{"compound": "wurtzite AlN", "space_group": "P63mc", "system": "P-for-Al substitution (P_{Al}), charge state -2, P relaxed off-center", "method": "DFT-r2SCAN", "distance from P to N (the 2 nearest N among the neighbors of P and of its starting site) [Å]": 1.84, "stretching force constant between P and N (the 2 nearest N among the neighbors of P and of its starting site) [eV/Å²]": 8.8, "distance from P to N (the 3rd nearest N among the neighbors of P and of its starting site) [Å]": 2.64, "stretching force constant between P and N (the 3rd nearest N among the neighbors of P and of its starting site) [eV/Å²]": 1.6, "distance from P to N (the 4th nearest N among the neighbors of P and of its starting site) [Å]": 2.86, "stretching force constant between P and N (the 4th nearest N among the neighbors of P and of its starting site) [eV/Å²]": 2.4}